- AsClSe, neutral Cl vacancy (V_Cl) in a sheet, 36-atom cell: HSEsol (remark: doubtful) ionization potential (IP) 4.88 eV
- GaNbO4 (110) surface [I41md], 4.6 Å film: vdW-DF3-opt2 ionization potential (IP) 8.15 eV
- YAl3O6 [C2/c], (100) surface, 9.6 Å film: r2SCAN ionization potential (IP) 5.14 eV
- SnTeS4 [C2/m], sheet, 1 layer: LDA ionization potential (IP) 6.02 eV
- BrI2Li3 (100) surface [Imm2], 10.9 Å film: r2SCAN ionization potential (IP) 6.85 eV
- KLiRhF6 [P312], (11-20) surface, 10.5 Å film: HISS ionization potential (IP) 8.65 eV
- F6GaInMn (11-20) surface [P312], 10.9 Å film: r2SCAN ionization potential (IP) 6.03 eV
- BrIPb (110) surface [Pnma], 10.0 Å film: HSEsol ionization potential (IP) 6.69 eV
- CSb2Ti6 (101) surface [Fm-3m], 4.8 Å film: HSE06 ionization potential (IP) 4.17 eV
- Pb4Se4SnTe (010) surface [Cm], 8.7 Å film: LAK ionization potential (IP) 4.56 eV
- Mg2Al2S3Te2 [P-3m1], sheet, 1 layer: SCAN+rVV10 ionization potential (IP) 5.53 eV
- CsAsH [C2/m], (010) surface, 14.1 Å film: r2SCAN ionization potential (IP) 2.55 eV
- monoclinic InO4Ta (001) surface, 10.3 Å film: HSEsol ionization potential (IP) 7.93 eV
- Hg4Se2Te3Zn (11-20) surface [R3m], 6.6 Å film: HSE06 ionization potential (IP) 5.55 eV
- BaFeO6Te (11-20) surface [P312], 5.1 Å film: r2SCAN ionization potential (IP) 6.95 eV
- Al2InP2Sb (100) surface [I-4m2], 6.2 Å film: HSE06 ionization potential (IP) 5.24 eV
- Mg2S2SeZn (100) surface [Cmc21], 17.9 Å film: r²SCAN+D4 ionization potential (IP) 6.19 eV
- Ba2Cu2HfS5 (010) surface [C2/m], 7.8 Å film: PBEsol ionization potential (IP) 4.22 eV
- F6SnSr (001) surface [Fm-3m], 13.1 Å film: PBEsol ionization potential (IP) 8.97 eV
- KBiSeTe [R3m], (11-20) surface, 6.6 Å film: LDA ionization potential (IP) 4.57 eV
- SrWO4 [P2/c], (010) surface, 17.3 Å film: r2SCAN ionization potential (IP) 7.28 eV
- AsCuGa2Te2, thin (100)-oriented layer, about 10 Å thick (on the ordered crystal's own axes): HSE06 ionization potential (IP) 4.37 eV
- SSn (010) surface [P212121], 8.9 Å film: PBEsol ionization potential (IP) 4.72 eV [experimental value: SSn (Pnma): ionisation energy = 4.71 eV (single crystal, 300 K, XPS)]
- PdSeO3, sheet: HSE06 (remark: doubtful: it relaxed to a cell whose proportions differ from the given one's by over 8%) ionization potential (IP) 6.33 eV
- tetragonal CsO4Tc (001) surface, 13.9 Å film: r2SCAN ionization potential (IP) 7.65 eV
- AsSb2Se2 [C2/m], two-dimensional (2D) nanosheet, 2 layers: HSE12s+SOC ionization potential (IP) 4.59 eV
- Se8V3W [Cm], two-dimensional (2D) nanosheet, 1 layer: HSE06+D3(BJ) ionization potential (IP) 5.97 eV
- Li2Na2NpO5 (010) surface [Cm], 9.0 Å film: HSE06 ionization potential (IP) 5.38 eV
- CdInSbSe, (11-20) film, about 9 Å thick (on the ordered crystal's own axes), with Bi for the outermost Sb: r2SCAN ionization potential (IP) 4.99 eV
- Cd3Mg2Se2Te3 (100) surface [I-4m2], 6.7 Å film: r2SCAN ionization potential (IP) 5.77 eV
- At [Cmce], two-dimensional (2D) nanosheet, 3 layers: HSE12s ionization potential (IP) 6.15 eV
- Ge3Sn2Te5 (010) surface [Cm], 8.5 Å film: HSE06 ionization potential (IP) 4.71 eV